DFT results

According to r2SCAN+rVV10, a bilayer with InSe on top of MoO3 (remark: unreliable, as it has next to no gap) has an interlayer binding energy of 8.96 meV Å⁻², an interlayer distance of 2.99 angstrom and a dipole-induced potential step at the interface of -0.769 eV. According to HSE06 + SOC, GaAs0.25Sb0.75/Al0.4375Ga0.5625As0.25Sb0.75 on InP(001) has a conduction band offset of the second layer with respect to the first layer of 0.336 eV, a valence band offset of the first layer with respect to the second layer of 0.185 eV, a calculated Eg(first layer) of 0.634 eV and a calculated Eg(second layer) of 1.15 eV. According to r2SCAN with HSE06 band edges, Mo3In deposited on a-SiO2 (remark: a learned potential made the glass; doubtful) has a Schottky barrier Φp of 5.02 eV. According to r2SCAN+rVV10 with HSE06 band edges, BaZrN2 (001) deposited on Ca2Si (100) has a valence band offset of the film with respect to the substrate of -1.64 eV and a conduction band offset of the film with respect to the substrate of -0.336 eV. At the r2SCAN+rVV10 with HSE06 band edges level, ThSe2 (001) deposited on MoSe2 (0001) shows a valence band offset of the film with respect to the substrate of 0.816 eV and a conduction band offset of the film with respect to the substrate of 0.465 eV. According to r2SCAN+rVV10, In2O3 (110) on a SrMg2As2 (10-11) substrate has an interfacial work of separation of 1.56 J/m², a shortest nearest-neighbour distance across the interface of 1.93 angstrom and an interfacial dipole shift of 0.725 eV. At the r2SCAN+rVV10 level, a bilayer with BN on top of SnSe2 shows an interlayer binding energy of 14.4 meV Å⁻², an interlayer distance of 3.51 angstrom and a dipole-induced potential step at the interface of -0.166 eV. According to r2SCAN+rVV10 with HSE06 band edges, a Ta2Ni (101) contact to PbZrO3 (100) (remark: this method failed a lab check: a barrier's change between two metals on one substrate) has a Schottky barrier Φn of 1.33 eV and a Schottky barrier Φp of 2.21 eV. According to r2SCAN+rVV10, SiTe2 (0001) on a BaNiO3 (10-10) substrate (remark: this method failed a lab check: work of separation) has an interfacial work of separation of 0.316 J/m². At the r2SCAN with HSE06 band edges level, V3Si on top of InAs (001) (remark: this method failed a lab check: a barrier's change between two contacts on one III–V crystal; this method failed a lab check: a barrier's change between two nitrides or other such compounds on Si or Ge) shows a Schottky barrier Φn of -0.261 eV and a Schottky barrier Φp of 0.510 eV. According to r2SCAN+rVV10 with HSE06 band edges, a bilayer with InOBr on top of CdPSe3 has a conduction band offset of the top layer with respect to the bottom layer of -0.457 eV. According to r2SCAN+rVV10, Fm-3m HfN(100) on Pnnm RuAs2(101) (remark: this method failed a lab check: work of separation) has an interfacial work of separation of 2.87 J/m². According to r2SCAN+rVV10, OsAs2 (101) on an AlSb (100) substrate has a shortest nearest-neighbour distance across the interface of 2.53 angstrom and an interfacial dipole shift of -0.358 eV. At the r2SCAN+rVV10 level, Mo2N (100) on a ThNi2 (10-11) substrate shows an interfacial work of separation of 3.32 J/m², a shortest nearest-neighbour distance across the interface of 1.88 angstrom and a contact potential difference Φ(film) − Φ(substrate) of 0.631 eV. At the r2SCAN+rVV10 level, Sb (0001) in contact with fluorite-type SrF2 (111) (remark: this method failed a lab check: a work of adhesion's change between two substrates) shows an interfacial work of separation of 0.210 J/m², a Wad (capped at 2γ_metal) of 0.210 J/m² and a wetting angle θ of 108 degrees. At the r2SCAN+rVV10 level, Sr3SiO (100) on a LaSb5O12 (10-14) substrate shows a shortest nearest-neighbour distance across the interface of 2.12 angstrom. According to r2SCAN+rVV10 with HSE06 band edges, P4/mmm PdHg(101) on I41/a BaWO4(101) (remark: this method failed a lab check: a barrier's change between two metals on one substrate) has a Schottky barrier Φn of 2.92 eV and a Schottky barrier Φp of 3.30 eV. According to r2SCAN+rVV10 with HSE06 band edges, PtSeS on WSeS has a conduction band offset of the top layer with respect to the bottom layer of -0.572 eV. At the r2SCAN+rVV10 level, PtSn (10-10) on a ZrOS (110) substrate (remark: this method failed a lab check: work of separation) shows an interfacial work of separation of 1.01 J/m². According to a dielectric-dependent hybrid + SOC, CaSn0.75Ti0.25O3/KNbO3 on CaSn0.75Ti0.25O3(001) (remark: this method failed a lab check: barrier for electrons) has a conduction band offset of the second layer with respect to the first layer of -2.05 eV. According to r2SCAN with HSE06 band edges, Ag on AlGaSb2(001) (remark: this method failed a lab check: a barrier's change between two contacts on one III–V crystal; this method failed a lab check: a barrier's change between two nitrides or other such compounds on Si or Ge) has a Schottky barrier Φn of 0.543 eV and a Schottky barrier Φp of 0.304 eV. At the r2SCAN+rVV10 level, Fm-3m Co2MnSi(111) on R-3m GaGeTe(0001) (remark: this method failed a lab check: work of separation) shows an interfacial work of separation of 1.32 J/m². According to r2SCAN+rVV10, Cu (100) on a CaWO4 (001) substrate has a shortest nearest-neighbour distance across the interface of 2.09 angstrom and an interfacial dipole shift of 0.804 eV. At the r2SCAN+rVV10 level, TaB (111) on a Sb2TeSe2 (0001) substrate shows a shortest nearest-neighbour distance across the interface of 2.24 angstrom.